Computed values

* wurtzite zinc monosulfide(10-10) surface (space group P63mc), slab thickness = 16.4 Å: GGA-PBE (remark: doubtful: it includes the strain energy of another functional's geometry) surface energy σ 0.37 J/m2
* GeSi3 (space group R-3m), neutral Ge vacancy, supercell of 32 atoms: GFN1-xTB (tight binding) electronic density of states near the Fermi level (within about 0.4 eV) 0.723 states/eV per atom
* Ga2Al3PSb4 (space group R3m), (11-20) surface, 6.4 Å film: GGA-PBEsol IP 4.93 eV
* SnPbSSe (space group R3m): GGA-PBEsol (remark: doubtful: the gap is so narrow that the bands may be crossed or inverted) theoretical band-gap energy 0.05 eV